## gas-phase ligand exchange NbH3Cp2 + Zn(C2H5)2 → NbH2(C2H5)Cp2 + ZnH(C2H5)
transition-state theory with Eckart tunneling on ωB97M-V//ωB97X-D3(BJ) results
remark: not checked against measurements
log10 k at 100 °C (high-pressure limit, k in cm³ molecule⁻¹ s⁻¹): -34.8
log10 k at 200 °C (high-pressure limit, k in cm³ molecule⁻¹ s⁻¹): -30.7
log10 k at 300 °C (high-pressure limit, k in cm³ molecule⁻¹ s⁻¹): -28.0
log10 k at 400 °C (high-pressure limit, k in cm³ molecule⁻¹ s⁻¹): -26.1

## pristine wurtzite ZnO(10-10), Cl atom (in Cl3Si; bonded to Si; one of 2 alike) of the adsorbed product of the step SiCl3* → SiCl2* + Cl* (earlier: Si2Cl6 dissociates at its bond to SiCl3; SiCl3 = trichlorosilyl), coverage 0.75 per nm²
r2SCAN ΔSCF on r2SCAN+rVV10 geometries results
remark: its lab check passed, but had no case like this; the product may have lower forms
EB(Cl 2p3/2) (adsorbate-free surface E_vac = 0, calibrated to one experimental line): 204.35 eV

## alpha-gallium sesquioxide, interstitial F atom (F_i), charge -1, no free-carrier scattering, 1e20 defects/cm³
r2SCAN + T-matrix and Boltzmann transport results
remark: this method missed its lab check on dopants that give free carriers; the defect's scattering is probably a little low
mean defect scattering rate of 1.5 THz phonons: 0.67 ns⁻¹
mean defect scattering rate of 2 THz phonons: 2.1 ns⁻¹
mean defect scattering rate of 3 THz phonons: 16 ns⁻¹
mean defect scattering rate of 4 THz phonons: 68 ns⁻¹
mean defect scattering rate of 6 THz phonons: 88 ns⁻¹
mean defect scattering rate of 8 THz phonons: 80 ns⁻¹

## the reaction Rh(CF3C(O)CC(CF3)O)* → Rh* + CF3C(O)CC(CF3)O* on Rh(100)
harmonic transition-state theory on r2SCAN+rVV10//rev-vdW-DF2 results
remark: the same calculation in rev-vdW-DF2 missed its lab check on barriers; a bond is so stretched that an adsorbate may be little more than its pieces; a ligand is bound by another atom than usual
log10 k_fwd (s⁻¹) at 200 °C: 4.1
log10 k_fwd (s⁻¹) at 300 °C: 5.6
log10 k_fwd (s⁻¹) at 400 °C: 6.7